When CeK2I2Cl4 [C2/m, monoclinic] is calculated with r2SCAN+rVV10, the mean atoms-in-molecules (AIM) charge on K is 0.87 e, the mean atoms-in-molecules (AIM) charge on Ce is 2.08 e, the mean atoms-in-molecules (AIM) charge on I is -0.55 e and the mean atoms-in-molecules (AIM) charge on Cl is -0.68 e.
We ran r2SCAN+rVV10 on Nb$_{2}$VS$_{6}$ [C2/m, monoclinic] and found that its mean atoms-in-molecules (AIM) charge on Nb is 1.95 e, its mean atoms-in-molecules (AIM) charge on V is 1.45 e and its mean atoms-in-molecules (AIM) charge on S is -0.89 e.
We ran DFT-r2SCAN on Pd2Cu2Au5 [P-1] and found that its mean atoms-in-molecules (AIM) charge on Pd is 0.01 e, its mean atoms-in-molecules (AIM) charge on Cu is 0.36 e and its mean atoms-in-molecules (AIM) charge on Au is -0.15 e.
When Ba$_{3}$Pt$_{8}$Zn [R3m, rhombohedral] is calculated with DFT-r2SCAN, the mean atoms-in-molecules (AIM) charge on Ba is 1.26 e, the mean atoms-in-molecules (AIM) charge on Pt is -0.52 e and the mean atoms-in-molecules (AIM) charge on Zn is 0.40 e.
We ran DFT-r2SCAN on Ti5VFe4 [P4/mmm] and found that its mean atoms-in-molecules (AIM) charge on Ti is 1.21 e, its mean atoms-in-molecules (AIM) charge on V is -0.54 e and its mean atoms-in-molecules (AIM) charge on Fe is -1.37 e.
When Ba$_{2}$SrCaAg [P4/mmm, tetragonal] is calculated with DFT-r2SCAN, the mean atoms-in-molecules (AIM) charge on Ba is 0.87 e, the mean atoms-in-molecules (AIM) charge on Sr is -0.31 e, the mean atoms-in-molecules (AIM) charge on Ca is 0.63 e and the mean atoms-in-molecules (AIM) charge on Ag is -2.06 e.
We ran DFT-r2SCAN on LaY$_{5}$Al$_{3}$ [P$\bar{6}$2m, hexagonal] and found that its mean atoms-in-molecules (AIM) charge on La is 0.52 e, its mean atoms-in-molecules (AIM) charge on Y is 1.21 e and its mean atoms-in-molecules (AIM) charge on Al is -2.20 e.
When PtSe2 [Pnma] is calculated with DFT-r2SCAN, the mean atoms-in-molecules (AIM) charge on Pt is 0.16 e and the mean atoms-in-molecules (AIM) charge on Se is -0.08 e.
We ran r2SCAN+U on Ca$_{2}$V(HPO$_{4}$)$_{2}$(PO$_{4}$)·H$_{2}$O [C2/c, monoclinic] and found that its mean atoms-in-molecules (AIM) charge on Ca is 1.67 e, its mean atoms-in-molecules (AIM) charge on V is 2.06 e, its mean atoms-in-molecules (AIM) charge on H is 0.65 e, its mean atoms-in-molecules (AIM) charge on P is 3.88 e and its mean atoms-in-molecules (AIM) charge on O is -1.51 e.
We ran DFT-r2SCAN on Nb2MnFe3 [P63/mmc] and found that its mean atoms-in-molecules (AIM) charge on Nb is 0.79 e, its mean atoms-in-molecules (AIM) charge on Mn is -0.17 e and its mean atoms-in-molecules (AIM) charge on Fe is -0.47 e.
We ran DFT-r2SCAN on Ca2Mg3Ir2 [C2/m] and found that its mean atoms-in-molecules (AIM) charge on Ca is 1.31 e, its mean atoms-in-molecules (AIM) charge on Mg is 1.29 e and its mean atoms-in-molecules (AIM) charge on Ir is -3.25 e.
We ran DFT-r2SCAN on Ag$_{3}$Au$_{2}$Zn$_{9}$ [C2/m, monoclinic] and found that its mean atoms-in-molecules (AIM) charge on Ag is -0.14 e, its mean atoms-in-molecules (AIM) charge on Au is -0.75 e and its mean atoms-in-molecules (AIM) charge on Zn is 0.21 e.
When Ca$_{2}$Ag$_{3}$ZnSn$_{4}$ [P$\bar{4}$m2, tetragonal] is calculated with DFT-r2SCAN, the mean atoms-in-molecules (AIM) charge on Ca is 1.44 e, the mean atoms-in-molecules (AIM) charge on Ag is -0.58 e, the mean atoms-in-molecules (AIM) charge on Zn is 0.05 e and the mean atoms-in-molecules (AIM) charge on Sn is -0.29 e.
When Na$_{4}$Pd$_{3}$IrO$_{8}$ [C2/m, monoclinic] is calculated with DFT-r2SCAN, the mean atoms-in-molecules (AIM) charge on Na is 0.87 e, the mean atoms-in-molecules (AIM) charge on Pd is 1.01 e, the mean atoms-in-molecules (AIM) charge on Ir is 1.78 e and the mean atoms-in-molecules (AIM) charge on O is -1.04 e.
When Y$_{2}$Zn$_{2}$Ge$_{3}$ [Cmcm, orthorhombic] is calculated with DFT-r2SCAN, the mean atoms-in-molecules (AIM) charge on Y is 1.63 e, the mean atoms-in-molecules (AIM) charge on Zn is -0.03 e and the mean atoms-in-molecules (AIM) charge on Ge is -1.07 e.
When La$_{6}$RuZn$_{2}$ [Amm2, orthorhombic] is calculated with DFT-r2SCAN, the mean atoms-in-molecules (AIM) charge on La is 0.75 e, the mean atoms-in-molecules (AIM) charge on Ru is -1.82 e and the mean atoms-in-molecules (AIM) charge on Zn is -1.33 e.